First-principles data

homogeneous gas reaction in which HfH3Cl and SiH4 swap ligands to yield HfH4 and SiH3Cl by ωB97M-V//ωB97X-D3(BJ) (remark: not checked against measurements) -> reaction enthalpy at 298 K 135.6 kJ/mol, Gibbs energy of reaction at 100 °C and 1 bar 136.1 kJ/mol, Gibbs energy of reaction at 200 °C and 1 bar 136.2 kJ/mol, Gibbs energy of reaction at 300 °C and 1 bar 136.3 kJ/mol, Gibbs energy of reaction at 400 °C and 1 bar 136.4 kJ/mol
α-cristobalite SiO2(101) with 4.9 Q³ silanols/nm², Cl atom (in Cl3HW; bonded to W; Cl-W 2.27 Å) of the adsorbed product of the step O-WCl4* + AlHMe2 → O-WHCl3* + AlMe2Cl (earlier: WCl5 binds at O-H and loses Cl as HCl), 0.61 nm⁻² coverage by r2SCAN on r2SCAN+rVV10 geometries (remark: the product may have lower forms; less sure, as electrons probably drifted into a level that the hole pulls down) -> Bader charge of Cl (with the core hole, counting its charge) 0.12 e, adsorbate's gain of Bader electrons with the core hole (which overstates the charge transfer) 0.22
O diffusion along the coincidence-site-lattice interface between Cu(111) and N-terminated WC-structured TaN(0001), 4:3 heterointerface supercell, azimuthal angle 30°, misfit strain of -0.6% and -0.6% accommodated in TaN by DFT-PBEsol (remark: the same calculation in r2SCAN missed its lab check; an idealized interface) -> segregation energy from its most stable site in bulk Cu (negative if bound) -0.26 eV
gallium mononitride (GaN), vacancy-Sc pair (Vac_Ga–Sc_Ga), charge -1, spin 1, about Cs symmetry, nucleus: N with 2 Ga at 1.85 Å and 1 Sc at 1.97 Å, 3.4 Å from the atom with the most spin by r2SCAN on HSE06 geometries -> quadrupole coupling eQVzz/h of ¹⁴N 1.67 MHz, net spin on the atom (in its Voronoi cell) 0.111 electrons
bare W(100), one impact of a neutral 25 eV He atom, incident along the normal, on a line that passes 0.90 Å from W at the top and 1.31 Å from W 1.5 Å below the top, slab at 0 K, depths below the host's highest atom, negative above it by r2SCAN molecular dynamics (remark: one trajectory, not a mean) -> distance from the projectile to its nearest atom (at 311.8 fs) 1.69 Å
amorphous oxide with a metal composition of In:Ga:Zn = 2:3:1, Zn atom (bonded to 4 O; 3.26 Å from the defect) at an O vacancy holding one H (charge +1; as H on metal; the missing O was bonded to 2 In and 1 Ga; nearest metals Ga at 1.9 Å, In at 1.9 Å, In at 2.5 Å, Ga at 2.9 Å and Zn at 3.0 Å) by DFT-r2SCAN (remark: not checked against measurements; a learned potential made the glass; without the cell's charged background, about 0.2 eV higher per unit of positive charge; with the core hole its sign may differ) -> initial-state Zn 1s binding-energy shift (relative to its element's mean in the defect-free film) -0.34 eV, initial-state Zn 1s binding-energy shift (relative to the same atom without the defect) 0.05 eV
amorphous-phase Al2O3, θ(F) = 7.2 nm⁻², ligand transfer F* + NbCl5 → Cl* + NbFCl4, which hands Cl to a top Al atom (originally bonded to 2 O and 2 F), 1.11 nm² surface cell by rev-vdW-DF2//r2SCAN+rVV10 (remark: not checked against measurements; one patch of a glass that a learned potential made; the surface is metastable, as it has a lower form) -> adsorption energy before reaction (negative if bound) -1.15 eV, reaction energy (from the separated reactants to the separated products) 0.03 eV, reaction energy (from the separated reactants to the adsorbed products, before desorption) -0.67 eV, desorption energy of the gaseous product 0.70 eV
zircon-type ZrSiO4, interstitial Ta by r2SCAN with HSE06 band edges (remark: a lower state may be missing; an unsure finite-size correction) -> zero phonon line (electron capture at charge +4) 3.62 eV, relaxation energy (electron capture at charge +4) 0.84 eV, mean phonon energy (electron capture at charge +4) 84 meV, lower bound on the Huang Rhys factor (electron capture at charge +4) 10.0, classical barrier to nonradiative capture (electron capture at charge +4) 2.32 eV, emission width at 300 K (electron capture at charge +4) 0.65 eV
anatase titanium(IV) oxide [No. 141], N-Al pair (N_O–Al_Ti), charge +4, C1 symmetry, local vibrational mode: the 2nd highest of 4, an asymmetric O-N-O stretch by RPBE at r2SCAN's lattice (remark: its lab check passed, but had no case like this; the structure may be metastable in r2SCAN) -> harmonic wavenumber 1215 cm-1
bare Cu2O(111), ordered monolayer of the sulfonic acid C6H6O3S (R-SO3H → RSO3* + H*, R = phenyl, H* on a surface anion), 4.84 molecules per nm², 3 per cell by BEEF-vdW on rev-vdW-DF2 geometries (remark: not checked against measurements; a non-stoichiometric surface may be more stable; not every molecule is bonded to the surface; protons moved, so the layer isn't quite the equation's product; includes a rearrangement of the surface) -> reaction energy per molecule (from the uncoated surface and the gas, negative if favourable) -1.58 eV
TaB2 [P6/mmm], Hf migration by the vacancy mechanism, on Ta's site, paired with a vacancy of Ta by optB86b-vdW on r2SCAN geometries (remark: the same calculation in r2SCAN missed its lab check) -> activation energy of diffusion at a fixed vacancy concentration 6.36 eV
missing O atom near the interface of noncrystalline SiO2 with the β-Ga2O3(-201) surface, site 0.9 Å inside β-Ga2O3, measured from interface 2, coordinated by 3 Ga by DFT-r2SCAN (remark: one site in one model; shallow levels aren't counted) -> stable charge with the Fermi level at the VBM of β-Ga2O3 2 e, stable charge with the Fermi level at the CBM of β-Ga2O3 0.00 e
NH2/NH-terminated β-Si3N4(0001) (6.0 NH2 nm⁻², 6.0 NH nm⁻²), band of the rock of NH2 bonded to Si (mixed with the motion of the slab's own bonds; Si-N stretch of NH2 bonded to Si; the higher in wavenumber of 2 such; 5 modes per cell) at the reacting site before the step N-MoF5* + N2H4 → N-MoF4(NHNH2)* + HF (earlier: MoF6 binds at N-H and loses F as HF; one surface proton had also moved), cell area 1.5 nm² by DFT-PBEsol (remark: such values missed their lab check in r2SCAN+rVV10) -> harmonic wavenumber (intensity-weighted mean) 857 cm-1
oxidation of Si(SiH3)2F-H at its Si-H bond by H2O2 with F⁻ ions in aqueous solution (cluster model of Si), 3 extra explicit H2O, preassociated etchant at 1 mol/L, multistep oxidation by DLPNO-CCSD(T)/CBS//B3LYP-D4 plus ωB97M-V/SMD solvation (remark: this method missed its lab check; the change with temperature is unreliable) -> log10 of the Eyring rate per bond in s⁻¹ (80 °C, 1 mol/L of preassociated etchant) 0.5
F/a-HfO2 at 6.7 F atoms nm⁻², Cl atom (bonded to 2 Hf of the surface) of reacted SiCl4 (split into Cl3Si (on O) and Cl (on Hf)), 0.84 nm⁻² coverage by PBEsol ΔSCF on r2SCAN+rVV10 geometries (remark: not checked against measurements; one small patch, and a learned potential made the glass; the surface is metastable, as it has a lower form; other products may be lower) -> core-level Cl 2p3/2 binding-energy shift (relative to Cl bonded to Si in gaseous SiCl4) -2.76 eV
amorphous In-Ga-Zn oxide (In:Ga:Zn = 1:4:1), Zn atom (bonded to 5 O; 3.93 Å from the defect) at interstitial H (charge +1; as a hydroxyl; nearest metals Zn at 2.5 Å, Ga at 2.5 Å, Ga at 2.6 Å, Zn at 2.6 Å and Ga at 2.7 Å) by HSE06 on r2SCAN geometries (remark: such values missed their lab check; a learned potential made the glass) -> quadrupole coupling C_Q of ⁶⁷Zn -29.0 MHz
Zn2SnO4 (P4122) with Ce on 12.5% of the Zn sites (3.1×10²¹ cm⁻³), periodic array of neutral dopants, site beside 4 O, at the undoped r2SCAN lattice, no spin-orbit coupling by HSE06 on r2SCAN geometries (remark: this method missed its lab check) -> optical effective mass along c (undoped host with as many electrons in rigid bands) 0.556 m_e, optical effective mass perpendicular to c (undoped host with as many electrons in rigid bands) 0.573 m_e
protonolysis reaction RuCl2(CO)3(g) + N2H4(g) → Ru(NH2NH)Cl(CO)3(g) + HCl(g) by PW6B95-D3(BJ)//ωB97X-D3(BJ) (remark: the same calculation in ωB97M-V missed its lab check on transition metals' reaction enthalpies) -> reaction enthalpy at 298 K -41.4 kJ/mol
dissociation of adsorbed CH3CH(CH3)OH into adsorbed CH3CH(CH2)OH and H on CO-precovered Ru(0001) (9.8 CO per nm²), surface cell area 1.02 nm² by harmonic transition-state theory on RPBE//rev-vdW-DF2 (remark: any barrier to entering the layer is left out; may be too fast, as any rise to the separated fragments isn't counted) -> log10 of the reaction probability per collision from the gas (300 °C, if the layer doesn't block it) -21.9
Ge(100)-(2×1) with 0.5 ML SH and 0.5 ML H (one of each on every dimer, SH all on one side of the row), band of the symmetric C-H stretch of CH3 bonded to N (6 modes per cell) at the reacting site after the step S-H* + Hf(NMe2)4 → S-Hf(NMe2)3* + HNMe2, cell area 1.3 nm² by r2SCAN+rVV10 (remark: the product may have lower forms) -> harmonic wavenumber of the band's lowest mode 2924 cm-1, harmonic wavenumber of the band's highest mode 2946 cm-1, harmonic wavenumber (as seen by a field normal to the surface) 2944 cm-1, harmonic wavenumber (as seen by a field parallel to the surface) 2939 cm-1
reaction Cu(P(CH3)3)(acac)(g) + 3 Al(C2H5)3(g) → CuAl2(s) + Al(C2H5)2(acac)(g) + P(CH3)3(g) + 7 C2H4(g) + 7/2 H2(g), acac: acetylacetonate by CCSD(T) with measured sublimation enthalpies and rev-vdW-DF2's formation energy of the solid -> reaction enthalpy at 298 K 2.67 eV
tetragonal SrTiO3 [I4/mcm], Ru on Ti's site, charge 0, spin 1, about C1 symmetry, nucleus: O with 1 Ti at 1.94 Å, 1 Ru at 1.99 Å and 4 Sr at 2.72 to 2.78 Å, 1.99 Å from the atom with the most spin by DD-PBE0 on HSE06 geometries (remark: some of the distortion may be the host's own) -> isotropic ¹⁷O hyperfine coupling a -0.55 MHz, axial ¹⁷O hyperfine coupling b (A∥ = a + 2b) -4.19 MHz, quadrupole coupling eQVzz/h of ¹⁷O -4.15 MHz, net spin on the atom (in its Voronoi cell) 0.047 electrons
bilayer of ZrSSe (Se-Zr-S from the bottom) on GaSe midway between AbbA BcA and AbbA CaB stacking, atomic planes listed from the bottom, A/B/C for anions, layers strained to share one in-plane unit cell by optB86b-vdW (remark: not checked against measurements) -> electrostatic potential step (vacuum above minus below) -35.3 mV
amorphous MgSiO3 network, reaction Mg-O + H2 → Mg-H + H-O of one molecule with one Mg-O bond, single representative site, r(Mg–O) = 2.21 Å, 5 O on the attacked Mg, 2 Si + 1 Mg on the leaving O, angles to the bond 90°/120° by r2SCAN+rVV10 (remark: this method missed its lab check on reaction energies; a learned potential made the glass; other bonds change too; the search is unsure in glasses with a metal) -> free energy of reaction (each gas at 1 bar, 25 °C) 2.04 eV, free energy of reaction (each gas at 1 bar, 400 °C) 2.53 eV, free energy of reaction (each gas at 1 bar, 900 °C) 3.18 eV